| Formula | Symmetry | Method | Calculated least direct gap by G0W0 with spin-orbit coupling [eV] | Calculated excess of the least direct gap over the band gap by G0W0 with spin-orbit coupling [eV] |
|---|---|---|---|---|
| BiSrO$_{2}$Cl | P2$_{1}$/m | G₀W₀@r2SCAN (with r2SCAN's spin-orbit coupling added) | 5.57 | 0.40 |